Crystal & System & Theory & Remark & Result \\
\hline
Ag replacing Ti at the (011) twin boundary in C54-phase TiSi2 & area per solute 1.13 nm², axis convention a < b < c & r²SCAN & not checked against measurements & segregation energy from a substitutional site in bulk TiSi2 (negative if bound) (most stable site) -0.53 eV \\
Si substituting for Ti at the metastable form of the coincidence interface of C54 TiSi2(001) with N-terminated TiN(111) & substituting for Ti 2.7 Å from the interface plane, one antisite atom per 1.38 nm², matched at 7:19 surface cells, rotated by 4.2°, TiN strained by -3.1% and -3.6%, with a the shortest axis and c the longest & r²SCAN & not checked against measurements; an idealized interface, with no sites tried inside the TiN; the clean interface may be only metastable & segregation energy from a substitutional site in bulk TiSi2 (negative if bound) -1.87 eV \\
substitutional Ti on the Si site at the coherent C54 TiSi2(001)/O-terminated α-quartz SiO2(0001) interface & substituting on the most compressed Si site, one antisite atom per 0.59 nm², matched at 1:1 surface cells, rotated by 0.1°, SiO2 strained by -2.9% and -3.4%, with a the shortest axis and c the longest & r²SCAN & not checked against measurements; an idealized interface, with no sites tried inside the SiO2; the antisite atom relaxes over 1 Å off that site & segregation energy from a substitutional site in bulk TiSi2 (negative if bound) -2.28 eV \\
Ti substituting for Si at the coincidence interface of C54 TiSi2(001) with Si-terminated 3C-SiC(111) & a single antisite atom per 0.59 nm², 3:7 in-plane cell ratio, misoriented by 10.7°, SiC strained 1.6%/1%, shortest axis taken as a and longest as c & RPBE & not checked against measurements; an idealized interface, with no sites tried inside the SiC & segregation energy from a substitutional site in bulk TiSi2 (negative if bound) (most stable site) -2.00 eV \\
Ti substituting for Si at the metastable form of the coincidence interface of C54 TiSi2(001) with N-terminated wurtzite AlN(000-1) & substituting for Si 1.0 Å from the interface plane, one antisite atom per 0.79 nm², matched at 4:9 surface cells, rotated by 0.1°, AlN strained by 2.5% and 1.9%, with a the shortest axis and c the longest & r²SCAN & not checked against measurements; an idealized interface, with no sites tried inside the AlN; the clean interface may be only metastable & segregation energy from a substitutional site in bulk TiSi2 (negative if bound) -1.70 eV \\
Sb substituting for Si at the coincidence interface of C54 TiSi2(001) with Ru(0001) & one solute atom per 0.79 nm², matched at 1:3 surface cells, rotated by 29.9°, Ru strained by 2% and 1.4%, with a the shortest axis and c the longest & r²SCAN & not checked against measurements; an idealized interface, with no sites tried inside the Ru & segregation energy from a substitutional site in bulk TiSi2 (negative if bound) (most stable site) -0.08 eV \\